DFT results

An As-on-S substitution in rhombohedral molybdenum disulfide (Wyckoff 3a site, 3-fold coordinated by Mo, mean neighbour distance 2.40 Å) was studied in DD-RSH-CAM + a hydrogenic model with r²SCAN's band mass (remark: this method missed its lab check), where its transition level above valence band (0/-1) equals 0.08 eV and its transition level below conduction band (0/-1) equals 1.30 eV.
Within DD-RSH-CAM + a hydrogenic model with r²SCAN's band mass, a B-on-Te substitution in zinc-blende ZnTe (remark: spin-orbit coupling matters here, and is left out) is found to have a transition level above valence band (0/-1) of 0.07 eV and a transition level below conduction band (0/-1) of 2.73 eV.
Within HSE06 hybrid DFT, an interstitial Ta atom in HZO (No. 2) (ordered alloy) (remark: a lower state may be missing; spin-orbit coupling matters here, and is left out; less sure for a partly filled d or f shell; an unsure finite-size correction; the host's gap may be too narrow; this method missed its lab check) is found to have a transition level above valence band (+5/+4) of 2.17 eV and a transition level below conduction band (+5/+4) of 3.28 eV.
Within DD-RSH-CAM, a C-on-O substitution in hafnium oxide (No. 29) (4a site, nearest neighbours 4 Hf + 3 O, d_avg = 2.33 Å) (remark: an unsure finite-size correction) is found to have a transition level above valence band (+6/+4) of 3.09 eV and a transition level below conduction band (+6/+4) of 4.01 eV.
A Se-on-As substitution in zinc-blende aluminum arsenide (No. 216) was studied in HSE06 + a hydrogenic model with r²SCAN's band mass (remark: this method missed its lab check), where its transition level above valence band (+1/0) equals 2.05 eV and its transition level below conduction band (+1/0) equals 0.04 eV.
Within dielectric-dependent range-separated hybrid r²SCAN, Cl replacing one S atom in an isolated Janus MoSSe monolayer of 2H type (remark: such values missed their lab check) is found to have a transition level above valence band (+1/0) of 1.64 eV, a transition level below conduction band (+1/0) of 0.96 eV, a transition level relative to the vacuum level (+1/0) of -4.70 eV, a transition level above valence band (0/-1) of 2.42 eV, a transition level below conduction band (0/-1) of 0.17 eV and a transition level relative to the vacuum level (0/-1) of -3.92 eV.
An Al-site vacancy in wurtzite aluminum nitride (ground-state configuration in each charge state) was studied in r2SCAN meta-GGA (remark: not checked against measurements), where its transition level above valence band (-1/-2) equals 1.95 eV, its pressure coefficient of the transition level's height above the valence band (-1/-2) equals 10 meV/GPa and its pressure coefficient of the transition level's depth below the conduction band (-1/-2) equals 32 meV/GPa.
Within DD-RSH-CAM, Ca on C's site in C (Fd-3m) (remark: not converged with the cell's size) is found to have a transition level above valence band (-1/-2) of 4.06 eV and a transition level below conduction band (-1/-2) of 1.50 eV.
Interstitial H next to interstitial O in monoclinic ZrO2 (P21/c) (in its lowest form at each charge) was studied in HSE06 hybrid DFT (remark: not checked against measurements), where its transition level above valence band (+1/-1) equals 2.10 eV, its pressure coefficient of the transition level's height above the valence band (+1/-1) equals 1 meV/GPa and its pressure coefficient of the transition level's depth below the conduction band (+1/-1) equals -4 meV/GPa.
(F_Se–V_Se) pair, both in one Se plane, in free-standing trigonal-prismatic (2H) monolayer WSe₂ was studied in r²SCAN+rVV10 + SOC (remark: such values missed their lab check), where its transition level above valence band (-1/-2) equals 1.96 eV, its transition level below conduction band (-1/-2) equals -0.54 eV and its transition level relative to the vacuum level (-1/-2) equals -3.13 eV.
Within r2SCAN meta-GGA, a complex of substitutional Ga and an interstitial Mn atom in diamond cubic silicon (No. 227) (ground-state configuration in each charge state) is found to have a transition level above valence band (+1/0) of 0.47 eV, a pressure coefficient of the transition level's height above the valence band (+1/0) of -20 meV/GPa and a pressure coefficient of the transition level's depth below the conduction band (+1/0) of 2 meV/GPa.
A vacancy of Si in Si2N2O (Cmc21) (net spin 1 μB at charge -3 and 0 μB at charge -4) was studied in HSE06 hybrid DFT (remark: an unsure charge correction), where its transition level above valence band (-3/-4) equals 4.45 eV and its transition level below conduction band (-3/-4) equals 2.15 eV.
A Pt-on-Si substitution in 4H-silicon carbide (hexagonal Si site, spin moment 0 μB in charge state +2 and 1 μB in charge state +1) was studied in HSE06 hybrid DFT, where its transition level above valence band (+2/+1) equals 0.58 eV and its transition level below conduction band (+2/+1) equals 2.56 eV.
An interstitial Co atom in wurtzite gallium nitride was studied in HSE06 hybrid DFT (remark: a lower state may be missing; less sure for a partly filled d or f shell; the host's gap may be too narrow; this method missed its lab check), where its transition level above valence band (+2/+1) equals 1.13 eV and its transition level below conduction band (+2/+1) equals 2.08 eV.
A Be-site vacancy in wurtzite beryllium oxide (ground-state configuration in each charge state) was studied in DD-r²SCAN (remark: not checked against measurements), where its transition level above valence band (-1/-2) equals 3.63 eV, its pressure coefficient of the transition level's height above the valence band (-1/-2) equals 10 meV/GPa and its pressure coefficient of the transition level's depth below the conduction band (-1/-2) equals 40 meV/GPa.
Within DD-RSH-CAM, B on N's site in beta-Si3N4 (P63/m) (on the 2c site with 3 Si neighbours at a mean 1.73 Å) is found to have a transition level above valence band (-1/-2) of 5.55 eV and a transition level below conduction band (-1/-2) of 1.33 eV.
Within r2SCAN meta-GGA, interstitial O in α-Al2O3 (R-3c) (in its lowest form at each charge) (remark: not checked against measurements) is found to have a transition level above valence band (+1/0) of 0.55 eV, a pressure coefficient of the transition level's height above the valence band (+1/0) of -15 meV/GPa and a pressure coefficient of the transition level's depth below the conduction band (+1/0) of 64 meV/GPa.
Within r²SCAN+rVV10 + SOC, Ta on Mo's site beside a vacancy of Se in free-standing monolayer 2H-MoSe2 (remark: such values missed their lab check) is found to have a transition level above valence band (0/-1) of 0.38 eV, a transition level below conduction band (0/-1) of 1.08 eV, a transition level relative to the vacuum level (0/-1) of -5.10 eV, a transition level above valence band (-1/-2) of 2.12 eV, a transition level below conduction band (-1/-2) of -0.65 eV and a transition level relative to the vacuum level (-1/-2) of -3.36 eV.
Within G₀W₀@r²SCAN + r²SCAN relaxation energies, a Zr-on-B substitution in Al7 B1 N8 (No. 8) (ordered alloy) (remark: less sure for a partly filled d or f shell; the host's gap may be too narrow; not converged with the cell's size; not checked against measurements) is found to have a transition level above valence band (+1/0) of 4.54 eV.
An interstitial K atom in alpha-quartz silica (No. 154) was studied in DD-RSH-CAM (remark: a lower state may be missing; the host's gap may be too wide; this method missed its lab check), where its transition level above valence band (+1/0) equals 10.02 eV and its transition level below conduction band (+1/0) equals 0.90 eV.
An interstitial Zn atom in cubic yttrium oxide (No. 206) was studied in G₀W₀@r²SCAN + r²SCAN relaxation energies (remark: a lower state may be missing; the host's gap may be too narrow; not converged with the cell's size; not checked against measurements), where its transition level above valence band (+2/0) equals 4.54 eV.
Within HISS, a Cr-on-In substitution in bixbyite indium oxide (In sublattice position coordinated by 6 O atoms, mean separation 2.18 Å, total spin magnetization 2 μB (charge state +1), 3 μB (charge state 0), metastable state of the +1 defect) (remark: this method missed its lab check) is found to have a transition level above valence band (+1/0) of 1.06 eV and a transition level below conduction band (+1/0) of 2.48 eV.
Within r²SCAN with HSE06 band edges, a Re-on-Zn substitution in wurtzite zinc oxide (remark: spin-orbit coupling matters here, and is left out; less sure for a partly filled d or f shell; a charge may not be stable; an unsure finite-size correction; the host's gap may be too narrow) is found to have a transition level above valence band (+4/+3) of 0.16 eV and a transition level below conduction band (+4/+3) of 2.38 eV.
Within DD-RSH-CAM, a F-on-O substitution in B-niobium pentoxide (No. 15) (occupying 8f with 2 Nb neighbours at an average 1.94 Å) (remark: this method missed its lab check) is found to have a transition level above valence band (+1/0) of 4.27 eV and a transition level below conduction band (+1/0) of 0.70 eV.
Ru on Al's site in InAl7N8 (Cm) (an ordered alloy, on the 4b site with 4 N neighbours at a mean 1.90 Å) was studied in G₀W₀@r²SCAN + r²SCAN relaxation energies (remark: less sure for a partly filled d or f shell; the host's gap may be too narrow; not converged with the cell's size; not checked against measurements), where its transition level above valence band (+2/+1) equals 1.20 eV and its transition level above valence band (+1/0) equals 2.75 eV.
An Y-on-Ba substitution in tetragonal barium titanate was studied in r²SCAN with HSE06 band edges + a hydrogenic model with r²SCAN's band mass (remark: the perfect host is probably unstable at 0 K; the host's gap is unsure; this method missed its lab check), where its transition level above valence band (+1/0) equals 3.31 eV and its transition level below conduction band (+1/0) equals 0.00 eV.
S on W's site in free-standing monolayer WS2 (2H) under 2% biaxial compression was studied in HSE06 hybrid DFT (remark: an unsure charge correction; such values missed their lab check), where its transition level above valence band (-1/-2) equals 2.74 eV, its transition level below conduction band (-1/-2) equals -0.19 eV and its transition level relative to the vacuum level (-1/-2) equals -3.30 eV.
N_O in amorphous In-Zn oxide (In:Zn = 1:3) (on O site, pre-defect bond distances 2.02 Å to Zn and 2.11/2.11/2.45 Å to In) was studied in r2SCAN meta-GGA (remark: a learned potential made the glass; not checked against measurements, and a related check on crystals missed; one site in one model), where its transition level above valence band (+1/-1) equals 0.63 eV.
A complex of an O-on-As substitution and a Ga-site vacancy in cubic gallium arsenide (ground-state configuration in each charge state) was studied in DD-r²SCAN, where its transition level above valence band (-1/-2) equals 0.50 eV, its pressure coefficient of the transition level's height above the valence band (-1/-2) equals -8 meV/GPa and its pressure coefficient of the transition level's depth below the conduction band (-1/-2) equals 121 meV/GPa.
Within HSE06 hybrid DFT, N occupying the oxygen site in a-InGaZnO₄ (on O site, pre-defect bond distances 1.83 Å to Ga and 2.11/2.18/2.27 Å to In) (remark: a learned potential made the glass; not checked against measurements, and a related check on crystals missed; one site in one model) is found to have a transition level above valence band (+1/-1) of 1.57 eV.
Within HSE06 hybrid DFT, an interstitial C atom in fluorite calcium fluoride (remark: a lower state may be missing; the guest may have taken a host atom's site; the host's gap may be too narrow; this method missed its lab check) is found to have a transition level above valence band (+4/+2) of 3.08 eV and a transition level below conduction band (+4/+2) of 6.36 eV.
Within G₀W₀@r²SCAN + r²SCAN relaxation energies, a Ru-on-Ge substitution in alpha-quartz germanium dioxide (No. 152) (remark: less sure for a partly filled d or f shell; a charge may not be stable; the host's gap may be too narrow; not converged with the cell's size; not checked against measurements) is found to have a transition level above valence band (0/-1) of 5.58 eV.